DFT results

Formula & Case & Method & Remark & High-frequency dielectric constant perpendicular to the c axis & ε∞,∥ \\
\hline
wurtzite AlN co-doped with Zn (16.7% of cation sites) and Zr (16.7% of cation sites) & (0001) film at 0% biaxial strain, one quasi-random Al32Zn8Zr8N48 cell & r2SCAN+rVV10 & this method missed its lab check & 5.24 & 5.43 \\
wurtzite-structure GaN with 16.7% of its cation sites occupied by Gd & (0001) film at +2% biaxial strain, one quasi-random Ga40Gd8N48 cell & GGA-PBEsol & the same calculation in r2SCAN+rVV10 missed its lab check & 6.57 & 6.61 \\
wurtzite GaN co-doped with Ca (4.17% of cation sites) and Hf (4.17% of cation sites) & stress-free, one quasi-random Ga44Ca2Hf2N48 cell & r2SCAN+rVV10 & this method missed its lab check & 5.50 & 5.68 \\
wurtzite Al0.75Sc0.25N with Zn on 2.08% of the cation sites and O on 2.08% of the anion sites & stress-free, one quasi-random Al35Sc12ZnN47O cell & r2SCAN+rVV10 & this method missed its lab check & 4.80 & 4.99 \\
wz-Al0.75Sc0.25N with Hf and compensating vacancies on 6.25% and 2.08% of the cation lattice sites, respectively & (0001) film at -1% biaxial strain, one quasi-random Al32Sc12Hf3N48 cell & GGA-PBEsol & the same calculation in r2SCAN+rVV10 missed its lab check & 5.41 & 5.78 \\
wurtzite GaN co-doped with Ca (4.17% of cation sites) and Zr (4.17% of cation sites) & stress-free, one quasi-random Ga44Ca2Zr2N48 cell & r2SCAN+rVV10 & this method missed its lab check & 5.55 & 5.72 \\
wurtzite AlN co-doped with Mg (4.17% of cation sites) and Hf (4.17% of cation sites) & stress-free, one quasi-random Al44Mg2Hf2N48 cell & LDA & the same calculation in r2SCAN+rVV10 missed its lab check & 4.61 & 4.86 \\
wurtzite ZnO with Be on 25% of the cation sites & (0001) film at +3% biaxial strain, one quasi-random Zn36Be12O48 cell & LDA & the same calculation in r2SCAN+rVV10 missed its lab check & 4.27 & 4.31 \\
wz-ZnO with Ti and compensating vacancies on 4.17% and 4.17% of the cation lattice sites, respectively & stress-free, one quasi-random Zn44Ti2O48 cell & r²SCAN & the same calculation in r2SCAN+rVV10 missed its lab check & 4.18 & 4.24 \\
wurtzite GaN with Sb on 16.7% of the cation sites & stress-free, one quasi-random Ga40Sb8N48 cell & LDA & the same calculation in r2SCAN+rVV10 missed its lab check; the gap is narrow, which makes responses unsure & 9.03 & 10.49 \\
wurtzite-structure AlN with 6.25% of its cation sites occupied by B & stress-free, one quasi-random Al45B3N48 cell & GGA-PBEsol & the same calculation in r2SCAN+rVV10 missed its lab check & 4.60 & 4.83 \\
wurtzite-structure ZnO with 8.33% of its cation sites occupied by Sr & stress-free, one quasi-random Zn44Sr4O48 cell & LDA & the same calculation in r2SCAN+rVV10 missed its lab check & 4.81 & 4.87 \\
Be-substituted wurtzite Al0.75Sc0.25N, 6.25% on cation sites, with 2.08% of N sites vacant to compensate & stress-free, one quasi-random Al33Sc12Be3N47 cell & HSE06 & the same calculation in r2SCAN+rVV10 missed its lab check & 4.58 & 4.79 \\
wz-Al0.75Sc0.25N alloyed with P at an anion fraction of 8.33% & stress-free, one quasi-random Al36Sc12P4N44 cell & GGA-PBEsol & the same calculation in r2SCAN+rVV10 missed its lab check & 5.82 & 6.35 \\
wurtzite AlN with Sc on 25% of the cation sites & stress-free, one quasi-random Al36Sc12N48 cell & LDA & the same calculation in r2SCAN+rVV10 missed its lab check & 5.14 & 5.41 \\
wurtzite-structure Ga0.75Sc0.25N with 4.17% of its cation sites occupied by Lu & stress-free, one quasi-random Ga34Sc12Lu2N48 cell & r²SCAN & the same calculation in r2SCAN+rVV10 missed its lab check & 5.72 & 5.85 \\
wurtzite GaN co-doped with Zn (8.33% of cation sites) and Ti (8.33% of cation sites) & (0001) film at -2% biaxial strain, one quasi-random Ga40Zn4Ti4N48 cell & r²SCAN & the same calculation in r2SCAN+rVV10 missed its lab check & 5.63 & 6.08 \\
wurtzite AlN with Y on 16.7% of the cation sites & (0001) film at -3% biaxial strain, one quasi-random Al40Y8N48 cell & GGA-PBEsol & the same calculation in r2SCAN+rVV10 missed its lab check & 5.14 & 5.34 \\
wurtzite AlN with Si on 6.25% of the cation sites and compensating vacancies on 2.08% of the cation sites & stress-free, one quasi-random Al44Si3N48 cell & HSE06 & the same calculation in r2SCAN+rVV10 missed its lab check & 4.14 & 4.31 \\
wurtzite Al0.75Sc0.25N with Si on 4.17% of the cation sites and C on 4.17% of the anion sites & stress-free, one quasi-random Al34Sc12Si2C2N46 cell & HSE06 & the same calculation in r2SCAN+rVV10 missed its lab check & 4.70 & 4.93 \\
wurtzite AlN with La on 16.7% of the cation sites & stress-free, one quasi-random Al40La8N48 cell & LDA & the same calculation in r2SCAN+rVV10 missed its lab check & 5.57 & 5.69 \\
wurtzite-structure Al0.75Sc0.25N with 8.33% of its cation sites occupied by Y & (0001) film at -3% biaxial strain, one quasi-random Al32Sc12Y4N48 cell & LDA & the same calculation in r2SCAN+rVV10 missed its lab check & 5.45 & 5.63 \\
wurtzite-structure GaN with 16.7% of its cation sites occupied by La & stress-free, one quasi-random Ga40La8N48 cell & GGA-PBEsol & the same calculation in r2SCAN+rVV10 missed its lab check & 6.81 & 6.91 \\
wurtzite ZnO co-doped with Li (8.33% of cation sites) and B (8.33% of cation sites) & stress-free, one quasi-random Zn40Li4B4O48 cell & r²SCAN & the same calculation in r2SCAN+rVV10 missed its lab check & 3.94 & 4.03 \\
wurtzite AlN with Zn on 8.33% of the cation sites and O on 8.33% of the anion sites & stress-free, one quasi-random Al44Zn4N44O4 cell & HSE06 & the same calculation in r2SCAN+rVV10 missed its lab check & 4.11 & 4.28 \\
wurtzite-structure Al0.75Sc0.25N with 12.5% of its cation sites occupied by B & stress-free, one quasi-random Al30Sc12B6N48 cell & LDA & the same calculation in r2SCAN+rVV10 missed its lab check & 5.45 & 5.66 \\
wurtzite-structure GaN with 16.7% of its cation sites occupied by Y & (0001) film at 0% biaxial strain, one quasi-random Ga40Y8N48 cell & GGA-PBEsol & the same calculation in r2SCAN+rVV10 missed its lab check & 6.27 & 6.40 \\
wurtzite-structure AlN with 33.3% of its cation sites occupied by Sc & (0001) film at -2% biaxial strain, one quasi-random Al32Sc16N48 cell & GGA-PBEsol & the same calculation in r2SCAN+rVV10 missed its lab check & 5.38 & 5.64 \\
wurtzite GaN co-doped with Mg (4.17% of cation sites) and Ge (4.17% of cation sites) & stress-free, one quasi-random Ga44Mg2Ge2N48 cell & LDA & the same calculation in r2SCAN+rVV10 missed its lab check & 5.62 & 5.79 \\
wurtzite AlN co-doped with Mg (16.7% of cation sites) and Ta (8.33% of cation sites) & (0001) film at 0% biaxial strain, one quasi-random Al36Mg8Ta4N48 cell & r²SCAN & the same calculation in r2SCAN+rVV10 missed its lab check & 4.55 & 4.80 \\
wz-AlN with Hf and compensating vacancies on 6.25% and 2.08% of the cation lattice sites, respectively & (0001) film at +3% biaxial strain, one quasi-random Al44Hf3N48 cell & r²SCAN & the same calculation in r2SCAN+rVV10 missed its lab check & 4.45 & 4.62 \\
wz-Al0.67Sc0.33N with Ge and compensating vacancies on 12.5% and 4.17% of the cation lattice sites, respectively & stress-free, one quasi-random Al24Sc16Ge6N48 cell & GGA-PBEsol & the same calculation in r2SCAN+rVV10 missed its lab check & 5.59 & 5.86 \\